| Crystal | Symmetry | Functional | Result |
|---|---|---|---|
| BiNa2NdS4 | P2/m | r²SCAN | effective mass of electrons 0.41 mₑ |
| CrO6PrTe | P-31c | r²SCAN+U | shear elastic modulus 67.4 GPa; E-modulus 176 GPa; Poisson's ratio (μ) 0.31; density 5.81 g cm⁻³; B 148 GPa; Ranganathan–Ostoja-Starzewski anisotropy index 0.79 |
| Ir3Ge4 | C2/m | r²SCAN | elastic stiffness C46 -2.4 GPa |
| CdF3H | P21/c | r²SCAN shifted to the HSE06 gap | refractive index at 589 nm at 7° to the c axis 1.50; refractive index at 589 nm for light polarized along b 1.53; n (λ = 589 nm, E nearly ⊥ bc) 1.57 |
| CrNi5Rh2 | I4/mmm | r²SCAN | dNN(Cr–Ni) 2.50 Å; Ni–Ni nearest-neighbor distance 2.50 Å; dNN(Ni–Rh) 2.56 Å |
| Ga3HfNi12 | P4/mmm | r²SCAN | shear elastic modulus 93.8 GPa; E-modulus 244 GPa; Poisson's ratio (μ) 0.30; density 9.89 g cm⁻³; B 202 GPa; Ranganathan–Ostoja-Starzewski anisotropy index 0.77 |
| BaCl12Sb2 | P1 | r²SCAN+rVV10 | dNN(Sb–Cl) 2.32 Å; dNN(Ba–Cl) 3.09 Å |
| Br2ILaNPu | C2/m | r²SCAN+rVV10 | electron effective mass along the b axis 28 mₑ |